We ran ωB97M(2)//PBE0-D3(BJ) on the gas-phase reaction Al(iPr-amd)(C2H5)2 → Al(CH3CH(CH3)NC(CH2)NCH(CH3)CH3)(C2H5) + C2H6 (iPr-amd: N,N'-diisopropylacetamidinate) (remark: the same calculation in ωB97M-V missed its lab check on main-group barriers) and found that its activation enthalpy ΔH‡ at 298 K, one step is 255.7 kJ/mol. When the gas-phase reaction BMe2(OiPr) → BMe2(OH) + propene is calculated with ωB97M-V//PBE0-D3(BJ) (remark: not checked against measurements), the ΔH‡_298K for a single step is 256.8 kJ/mol, the one-step activation free energy at 298 K and 1 bar is 252 kJ/mol, the one-step activation free energy at 500 K and 1 bar is 250 kJ/mol and the one-step activation free energy at 700 K and 1 bar is 248 kJ/mol. We ran ωB97M-V//ωB97X-D3(BJ) on the gas-phase reaction HfCpCl3 + cyclo[NHSiH2NHSiH2] → Hf(cyclo[NSiH2NHSiH2])Cl3 + CpH (second reactant: a molecular model of a silazane ring of two Si; surface modeled: silicon nitride) (remark: not checked against measurements; a structure keeps a stray imaginary mode) and found that its enthalpy of the singlet transition state relative to the separated reactants at 298 K is 111.7 kJ/mol. We ran ωB97M-V//PBE0-D3(BJ) on the gas-phase reaction Ti(N(CH3)2)4 → Ti(CH3NCH2)(N(CH3)2)2 + HN(CH3)2 (remark: this method missed its lab check on main-group barriers; the saddle lies below the separated products) and found that its activation enthalpy ΔH‡ at 298 K, one step is 151.2 kJ/mol. When gas-phase abstraction from MoOCl4 by CH3 to form MoOCl3 and CH3Cl is calculated with r2SCAN-D4//ωB97X-D3(BJ) (remark: the same calculation in ωB97M-V missed its lab check on activation energies), the ΔH‡(298 K) relative to separated reactants on the doublet surface is -18.9 kJ/mol. We ran PW6B95-D3(BJ)//ωB97X-D3(BJ) on gas-phase abstraction from Zn(CH3)2 by CH3 to form Zn(CH2)(CH3) and CH4 (remark: the same calculation in ωB97M-V missed its lab check on activation energies) and found that its ΔH‡(298 K) relative to separated reactants on the doublet surface is 41.5 kJ/mol. We ran PBE0-D3(BJ)//ωB97X-D3(BJ) on the gas-phase reaction WCl5 + Si(OH)2(OSiH3)2 → W(OSi(OH)(OSiH3)2)Cl4 + HCl (second reactant: a molecular model of a geminal silanol; surface modeled: silica) (remark: not checked against measurements; strong spin-orbit coupling is left out) and found that its ΔH‡(298 K) relative to separated reactants on the doublet surface is -22.3 kJ/mol. When the MoO2(N(CH3)2)Cl + SiH3Cl channel of the bimolecular gas-phase MoO2Cl2 + SiH3N(CH3)2 reaction is calculated with PBE0-D3(BJ)//ωB97X-D3(BJ) (remark: not checked against measurements), the enthalpy of the singlet transition state relative to the separated reactants at 298 K is 13.4 kJ/mol. When the exchange reaction WCl5(g) + SiH2Cl2(g) → WHCl4(g) + SiHCl3(g) is calculated with ωB97M-V//ωB97X-D3(BJ) (remark: not checked against measurements; strong spin-orbit coupling is left out), the ΔH‡(298 K) relative to separated reactants on the doublet surface is 53.6 kJ/mol. We ran r2SCAN-D4//PBE0-D3(BJ) on the gas-phase reaction V(OtBu)4 + H2O → V(OH)(OtBu)3 + tBuOH (remark: not checked against measurements; the barrier from the reactants' complex may be much higher) and found that its one-step activation enthalpy at 298 K relative to the separated reactants is 32.7 kJ/mol. We ran PBE0-D3(BJ)//ωB97M-V on the gas-phase reaction Ag(OtBu) → Ag(OH) + Me2C=CH2 (remark: not checked against measurements) and found that its ΔH‡_298K for a single step is 193.7 kJ/mol. We ran CCSD(T)//PBE0-D3(BJ) on the gas-phase reaction La(vinyl)3 → LaH(vinyl)2 + C2H2 (remark: not checked against measurements; the saddle lies below the separated products) and found that its ΔH‡_298K for a single step is 150.1 kJ/mol. We ran PBE0-D3(BJ)//ωB97X-D3(BJ) on SiCl(CH3)3 + SiH2 → CH3SiH2SiCl(CH3)CH3 (insertion, gas phase) (remark: the same calculation in ωB97M-V missed its lab check on activation energies) and found that its enthalpy of the singlet transition state relative to the separated reactants at 298 K is 5.1 kJ/mol. When the gas-phase reaction SiF2(CH3)2 → SiF(CH2)(CH3) + HF is calculated with ωB97M-V//PBE0-D3(BJ) (remark: this method missed its lab check on main-group barriers; the saddle lies below the separated products), the activation enthalpy ΔH‡ at 298 K, one step is 362.0 kJ/mol. We ran ωB97M-V//PBE0-D3(BJ) on the gas-phase reaction Zr(nPr)(OMe)3 → ZrH(OMe)3 + propene (remark: not checked against measurements) and found that its ΔH‡_298K for a single step is 125.7 kJ/mol, its one-step activation free energy at 298 K and 1 bar is 129 kJ/mol, its one-step activation free energy at 500 K and 1 bar is 131 kJ/mol and its one-step activation free energy at 700 K and 1 bar is 132 kJ/mol. When the gas-phase oxidative addition Ru(C2H5)Cp(CO) + Si2H6 → Ru(C2H5)(SiH3)2Cp(CO) is calculated with PBE0-D3(BJ)//ωB97X-D3(BJ) (remark: the same calculation in ωB97M-V missed its lab check on activation energies), the enthalpy of the singlet transition state relative to the separated reactants at 298 K is 38.1 kJ/mol.